Simulation summary

Within HSE06 hybrid DFT, a pair made of a substitutional Al impurity at the Zr site and a H interstitial in monoclinic ZrO2 (charge -1, spin 1/2, about C1 symmetry, nucleus: Zr with 7 O at 2.05 to 2.30 Å, 5.79 Å from the atom with the most spin) (remark: not checked against measurements; this charge is never the stable one) is found to have a ⁹¹Zr quadrupole coupling constant CQ of -24.8 MHz and an EFG asymmetry parameter η of 0.10.